Within r2SCAN and r2SCAN+rVV10, vacancy-ordered double perovskite rubidium hexachloropalladate is found to have a highest infrared-active longitudinal optical mode frequency of 352 cm^-1.

ZrNI (space group R-3m) (at 300 K) was studied in r2SCAN+rVV10, where its wavenumber below which vibrational modes carry 50% of the heat current equals 59 cm^-1 and its wavenumber below which vibrational modes carry 90% of the heat current equals 140 cm^-1.